Calculated properties

Crystal; Case; Functional; Remark; Bader atomic charge q(Ge) in the electronic ground state [e]; Bader charge of Ge with the core hole (hole charge included) [e]
dimerized Ge(100) (2×1) fully covered by OH/H pairs, one per dimer, with the OH groups in line along one side of the row; "surface Ge atom (bonded to O and 2 Ge, and to C of the adsorbate; 1.5 Å below the adsorbate-free surface's top heavy atom) beside reacted C2H4 (inserted into a surface Ge-Ge bond), 0.78 nm⁻² coverage"; r2SCAN on r2SCAN+rVV10 geometries; other products may be lower; 0.97; 0.78